DFT results

fergusonite yttrium niobate (C2/c)
functional: SevenNet-0 (machine-learned potential)
energy relative to the P2/c phase: -3.33 meV/atom